DFT results

- zirconium iron germanide ZrFe3Ge2 (Pmmn, No. 59), (102) slab: r2SCAN meta-GGA specific surface energy 1.83 J m⁻²
- intermetallic Mn3Pt5 (Cmmm, No. 65): r2SCAN meta-GGA crystal density 15.94 g cm⁻³, energy above the convex hull of competing phases -4 meV atom⁻¹, cohesive energy 5.40 eV/atom, N(EF) 0.43 per eV per atom
- thallium gallium telluride TlGaTe2 (I4/mcm, No. 140), V_Ga⁰: r2SCAN+rVV10 (remark: unsure) vacancy-induced change in total magnetic moment 0.00 μ_B
- InB3O6 (C2, No. 5), (111) slab: r2SCAN meta-GGA specific surface energy 0.59 J m⁻²
- tetragonal MoFeSr2O6 (I4/m, No. 87): r2SCAN+U crystal density 5.71 g cm⁻³, N(EF) 0.10 per eV per atom [observed: density 5714 kg/m³, or 5.714 g/cm³ (tetragonal double perovskite)]
- intermetallic HoIn (Pm-3m, No. 221): DFT (PBEsol) crystal density 9.32 g cm⁻³, energy above the convex hull of competing phases 8 meV atom⁻¹, N(EF) 0.51 per eV per atom
- zirconium tin oxide Zr5Sn5O14 (P1, No. 1), (1-11) slab: r2SCAN+U+rVV10 specific surface energy 0.77 J m⁻²
- Ni3B (Pnma), (120) surface, no spin: r2SCAN meta-GGA work function φ 4.79 eV
- ordered Ag2ZnGe0.125Si0.875Se4 (I-4, No. 82): r2SCANh computed band gap with SOC 1.86 eV, crystal density 5.41 g cm⁻³, energy above the convex hull of competing phases 0 meV atom⁻¹
- intermetallic Ba2Sr2Au3 (I213, No. 199): r2SCAN+rVV10 E_f -0.66 eV/atom
- CaMnC (P4/nmm), (001) surface: RPBE adsorption energy of atomic nitrogen at the GGA-RPBE level -1.35 eV
- Ga2MgSiN4 (Pmn21, No. 31), (110) slab: HSE06, as a correction to r2SCAN (remark: about 0.7 eV more on a face of like energy) IP (HSE06, most stable facet) 5.99 eV, electron affinity (EA) from the HSE06 hybrid functional 1.55 eV
- ZnBe2Te3 (Cc): r2SCAN, without spin-orbit coupling, averaged at 300 K, over all directions average effective mass of holes 0.47 m_0
- Ga2GeS (I-42d, No. 122): r2SCAN+rVV10 volume 21.8 A^3/atom
- terbium nickel boride TbNiB4 (I4/mmm, No. 139), (111) slab: r2SCAN meta-GGA r2SCAN E_ads(H2S, molecular) -0.74 eV
- TiSnO4 (I41md): r2SCAN meta-GGA self-trapping energy EST for electrons 0.12 eV, separation between the self-trapped electron level and the bottom of the conduction band 0.84 eV
- radium lanthanum manganese oxide Ra3LaMn2O8 (Amm2, No. 38): r2SCAN meta-GGA (remark: the magnetic order is undecided) highest magnetic moment on any atom 3.00 μ_B, magnetic polarization J 0.38 T, absolute spin polarisation at the Fermi level 100 %, energy of the lowest non-ferromagnetic order relative to the ferromagnetic state 1 meV per magnetic atom
- titanium aluminum carbide Ti4AlC3 (P63/mmc, No. 194), isolated Os solute atom: r2SCAN meta-GGA solution enthalpy ΔH_sol of osmium 0.33 eV, Os dissolution enthalpy under solute-saturated conditions 1.68 eV, misfit volume of Os -5.8 Å3
- Ag3ScP2O8 (C2/m, No. 12): r2SCAN+rVV10, averaged at 300 K average effective mass of holes 5.37 m_0
- åkermanite (MgCa2Si2O7): HSE06 hybrid DFT computed smallest direct band-gap energy Eg,dir 6.75 eV, crystal density 2.95 g cm⁻³, energy above the convex hull of competing phases 23 meV atom⁻¹ [observed: density 2.94 g/cm³ (akermanite, from specific gravity)]
- BaSrZr2O6 (I4mm), (110) surface: r2SCAN meta-GGA adsorption energy of atomic hydrogen on a surface anion 1.21 eV
- zirconium molybdenum carbide Zr2Mo2C3 (C2/m, No. 12), isolated Bi solute atom: DFT (PBEsol) solution enthalpy ΔH_sol of bismuth 4.83 eV, Bi dissolution enthalpy under solute-saturated conditions 4.83 eV, misfit volume of Bi 6.6 Å3
- intermetallic DyNiGa5 (P4/mmm, No. 123), elements: metals: r2SCAN meta-GGA minimum anti-site pair energy 1.85 eV
- uranium arsenide UAs2 (P4/nmm, No. 129): r2SCAN+rVV10 crystal density 9.95 g cm⁻³, energy above the convex hull of competing phases -60 meV atom⁻¹, cohesive energy 4.92 eV/atom, N(EF) 0.47 per eV per atom